Simulation summary

NaCaV₂O₆ [C2/m, monoclinic] by the learned potential PET-OMATPES, at its own relaxed structure and not DFT's => volume, as a learned potential alone relaxes it 13.41 Å³ per atom, formation energy, as a learned potential alone relaxes it -2.705 eV per atom, energy above rivals, as a learned potential alone relaxes it 39 meV per atom
Mn₂Co₂C [P4/mmm, tetragonal] by a learned potential, which relaxed it where DFT didn't => volume, as a learned potential alone relaxes it 10.88 Å³ per atom, formation energy, as a learned potential alone relaxes it 0.018 eV per atom, energy above rivals, as a learned potential alone relaxes it 95 meV per atom
Gd₈Ru₄I₃ [R3̄m, rhombohedral] by the learned potential PET-OMATPES, at its own relaxed structure and not DFT's => volume, as a learned potential alone relaxes it 30.02 Å³ per atom, formation energy, as a learned potential alone relaxes it -0.561 eV per atom, energy above rivals, as a learned potential alone relaxes it 127 meV per atom
K₇Sb₆S₁₃ [R3̄, rhombohedral] by a learned potential, which relaxed it where DFT didn't => volume, as a learned potential alone relaxes it 26.16 Å³ per atom, formation energy, as a learned potential alone relaxes it -0.808 eV per atom, energy above rivals, as a learned potential alone relaxes it 74 meV per atom